La4FeAl (P-1)
functional: r2SCAN
nearest neighbours (Fe–Fe): 2.41 Å
nearest neighbours (La–Fe): 2.89 Å
nearest neighbours (La–Al): 3.15 Å

C3H4N6O2 (P21/c)
functional: r2SCAN+rVV10
nearest neighbours (C–H): 1.09 Å
nearest neighbours (O–N): 1.23 Å
nearest neighbours (N–N): 1.30 Å
nearest neighbours (C–N): 1.32 Å

ScMgRu4Ga2 (P4/mmm)
functional: r2SCAN
nearest neighbours (Mg–Ru): 2.63 Å
nearest neighbours (Ru–Ga): 2.63 Å
nearest neighbours (Sc–Ru): 2.69 Å

Ca2Fr3At2Br5 (I4/mmm)
functional: r2SCAN+rVV10
nearest neighbours (Ca–Br): 2.85 Å
nearest neighbours (Ca–At): 3.20 Å
nearest neighbours (Fr–Br): 3.87 Å

YZr5Si5O20(PO4) (C222)
functional: r2SCAN
nearest neighbours (P–O): 1.54 Å
nearest neighbours (Si–O): 1.62 Å
nearest neighbours (Zr–O): 2.12 Å
nearest neighbours (Y–O): 2.24 Å

TaEuO4 (P2/c)
functional: r2SCAN
nearest neighbours (Ta–O): 1.87 Å
nearest neighbours (Eu–O): 2.34 Å

Mn17Si2C4 (P21/m)
functional: r2SCAN
nearest neighbours (Mn–C): 1.97 Å
nearest neighbours (Mn–Si): 2.32 Å
nearest neighbours (Mn–Mn): 2.39 Å

C18H17N3OS (P-1)
functional: r2SCAN+rVV10
nearest neighbours (H–N): 1.03 Å
nearest neighbours (C–H): 1.08 Å
nearest neighbours (C–O): 1.23 Å
nearest neighbours (C–N): 1.31 Å
nearest neighbours (C–C): 1.39 Å
nearest neighbours (C–S): 1.72 Å

TaCs2At6 (I4/mmm)
functional: r2SCAN+rVV10
nearest neighbours (Ta–At): 2.86 Å
nearest neighbours (Cs–At): 4.12 Å

C12H12AgN3O3S (P-1)
functional: r2SCAN+rVV10
nearest neighbours (C–H): 1.08 Å
nearest neighbours (O–N): 1.24 Å
nearest neighbours (C–N): 1.34 Å
nearest neighbours (C–C): 1.38 Å
nearest neighbours (C–S): 1.83 Å
nearest neighbours (Ag–N): 2.30 Å

Nb7SrO9 (P4/mmm)
functional: r2SCAN
nearest neighbours (Nb–O): 2.04 Å
nearest neighbours (Sr–O): 2.84 Å

Mg3Tl2Br8 (C2/m)
functional: r2SCAN+rVV10
nearest neighbours (Mg–Br): 2.63 Å
nearest neighbours (Tl–Br): 3.22 Å

Ag2SrNa2As2 (R-3m)
functional: r2SCAN
nearest neighbours (Ag–As): 2.66 Å
nearest neighbours (Na–Ag): 3.03 Å
nearest neighbours (Sr–As): 3.36 Å

V3NpCs2F12 (C2/m)
functional: r2SCAN+U
nearest neighbours (V–F): 2.00 Å
nearest neighbours (Np–F): 2.32 Å
nearest neighbours (Cs–F): 3.08 Å

Ag4O2N2S (Pna21)
functional: r2SCAN
nearest neighbours (O–S): 1.47 Å
nearest neighbours (N–S): 1.58 Å
nearest neighbours (Ag–N): 2.11 Å
nearest neighbours (Ag–O): 2.15 Å

TiRbF4 (P4/mbm)
functional: r2SCAN+U
nearest neighbours (Ti–F): 1.90 Å
nearest neighbours (Rb–F): 3.04 Å

Rh3Ba (R-3m)
functional: r2SCAN
nearest neighbours (Rh–Rh): 2.58 Å
nearest neighbours (Ba–Rh): 3.18 Å

Rh3Lu5 (P63/mcm)
functional: r2SCAN
nearest neighbours (Lu–Rh): 2.82 Å

IrLi2K2O4 (C2/m)
functional: r2SCAN
nearest neighbours (Li–O): 1.85 Å
nearest neighbours (Ir–O): 2.05 Å
nearest neighbours (K–O): 2.68 Å

InTlICl (R3m)
functional: r2SCAN+rVV10
nearest neighbours (In–Cl): 3.17 Å
nearest neighbours (Tl–Cl): 3.21 Å
nearest neighbours (In–I): 3.41 Å

Cu4Rh3 (I4/mmm)
functional: r2SCAN
nearest neighbours (Cu–Cu): 2.49 Å
nearest neighbours (Rh–Cu): 2.60 Å
nearest neighbours (Rh–Rh): 2.63 Å

Ni5Cu (Amm2)
functional: r2SCAN
nearest neighbours (Ni–Ni): 2.42 Å
nearest neighbours (Cu–Cu): 2.46 Å

Ni5Co3 (Cmmm)
functional: r2SCAN
nearest neighbours (Co–Co): 2.42 Å
nearest neighbours (Ni–Ni): 2.44 Å
nearest neighbours (Co–Ni): 2.46 Å

La2RhZn (P21/m)
functional: r2SCAN
nearest neighbours (Rh–Zn): 2.78 Å
nearest neighbours (La–Rh): 2.86 Å